Calculated properties

* krypton (Kr) [P6_3/mmc], at 8 GPa: HSE06+D3 calculated E_gap 9.3 eV; vs measured: Kr (solid, Fm-3m) at ambient pressure: band gap = 11.61 eV
* Zr27O49 [P3m1]: HSE12 calculated E_gap 0.7 eV
* Li3AuI4 [Amm2]: PBEsol calculated E_gap 1.6 eV
* thiophosphoryl trifluoride (PSF3) [Pmn2_1], at 8 GPa: HSE06+D3 calculated E_gap 6.2 eV
* CrPt5 [P4/mmm], (001) in-plane biaxial strain of -1%: r2SCAN calculated E_gap 0.0 eV
* P3Se2S2 [C2/m]: SCAN+rVV10 calculated E_gap 0.0 eV
* C22H12N2O2S [P-1], at 4 GPa: HSE06+D3(BJ) calculated E_gap 1.2 eV
* HfSn2TiS8 [C2/m]: HSE06 calculated E_gap 1.0 eV